DFT results

Zr2GeSiO8 [I-4], Ta substituting for Zr (site 1 of 2), 1 in 4 by DFT (LDA) (remark: doubtful: it includes the strain energy of another functional's geometry) -> energy of substitution 3.4 eV
rutile (O2Ti), (001) surface, 5.9 Å film by revPBE (remark: doubtful: it includes the strain energy of another functional's geometry) -> surface energy γ 0.6 J m-2 [observed: O2Ti (rutile, P42/mnm): mean surface energy 2.2 J/m² (calorimetry)]
MoO3-II [P2_1/m], N substitutional on O (site 2 of 3), 1 in 24 by rVV10 -> energy of substitution 4.5 eV
TiPtSe2Te2, Bi substituting for Te (next to 3 Ti) in a sheet, 1 in 8 by DFT-r2SCAN (remark: doubtful) -> workfunction 5.2 eV
CoNiSi6Ti [P3m1], neutral Co on the Ni site, 36-atom cell by rSCAN -> electronic density of states near the Fermi level (within about 0.4 eV) 0.265 states/eV per atom
ordered MoSe0.5S1.5, 2D sheet by RPBE -> ionization energy 5.6 eV
ordered Zr0.5Ti0.5O2 [I-4m2], (100) surface, 5.9 Å film by DFT-HSE06 -> ionization energy 7.7 eV
ordered Li0.8Na0.2F [I4/mmm], Zn substitutional on Li (site 1 of 2), 1 in 20 by DFT-r2SCAN -> cell spin magnetic moment 1 μB, maximum local spin moment 0.177 μB
Cd3HgS3Se [P3m1] by PET-OMat-S+D3(BJ) (machine-learned potential) -> C44 12.77 GPa, Hill-averaged Poisson ratio 0.377
ZrPtSi2 [Pmn21], (100) surface, 6.1 Å film by BLYP -> workfunction 3.9 eV
GaInO6Sc2 [R3] by DFT-PBEsol -> calculated density 5.428 g/cm^3, mean nearest-neighbour (NN) spacing 2.014 angstrom, unit-cell edge length a 5.264 angstrom, lattice constant c 14.17 angstrom, mean interatomic distance between indium and its 6 nearest neighbouring atoms 2.197 angstrom, mean interatomic distance between gallium and its 6 nearest neighbouring atoms 2.021 angstrom
NSeTa [P2_1/c] by DFT (LDA) -> mean atomic volume 14 Å³/atom
FeNiSe2 [P-3m1], (11-20) surface, 5.4 Å film by DFT-PBE (remark: doubtful) -> electronic density of states near the Fermi level (within about 0.2 eV) 1.166 states/eV per atom
K3Nb2O9Ta [P4mm] by r2SCAN+rVV10 -> theoretical largest E_g near the Fermi energy 1.875 eV, theoretical HOMO-LUMO gap 1.875 eV
GeSi4C [Imm2], (010) surface, 7.3 Å film by revPBE -> workfunction 4.6 eV
TaTe2 [P6_3/mmc], 2D sheet, 1 layer by PBE+D3(BJ) -> workfunction 4.4 eV